Computed values

We ran r²SCAN on NaPd3Sn2 in P6mm, hexagonal and found that its density is 7.86 g/cm3, its formation energy with respect to competing phases is -1 meV per atom, its cohesive energy is 3.80 eV atom⁻¹ and its DOS at E_F is 0.51 per eV per atom. In the lab, NaPd3Sn2 (CeCo3B2 type, P6/mmm) shows a density of 7.8 g/cm³ (directly measured, not X-ray density). When Cs2B4O7 in Fdd2, orthorhombic is calculated with r²SCAN+rVV10, the density is 3.59 g/cm3, the formation energy with respect to competing phases is 29 meV per atom and the cohesive energy is 6.16 eV atom⁻¹. We ran r²SCAN on AgReO4 in P42/m and found that its density is 4.00 g/cm3 and its cohesive energy is 4.95 eV atom⁻¹. In experiments on AgReO4 (I41/a), the density is 6.933 g/cm³. When Pb3V2O8 in C2/c is calculated with r²SCAN+rVV10, the density is 7.27 g/cm3, the formation energy with respect to competing phases is -5 meV per atom and the cohesive energy is 5.33 eV atom⁻¹.